With HSE12s, we obtain for rhombohedral Cd3Zn2S2Te3(11-20) (space group R3m) (film thickness 6.4 Å) a theoretical min. direct gap of 2.496 eV.
With HSE06@PBE, we obtain for rhombohedral Ca2NBr (space group R-3m) a theoretical min. direct gap of 3.758 eV.
With HISS, we obtain for a slab model of the (100) surface of CuAsSe2 (film thickness ~8 Å, plane indexed on the ordered lattice, Sb replacing the outermost As atoms) a theoretical min. direct gap of 1.425 eV.
Calculations on monoclinic LaAuS2(010) (space group C2/m) (film thickness 11.5 Å) with PBEsol+D3(BJ) yield a theoretical min. direct gap of 1.469 eV.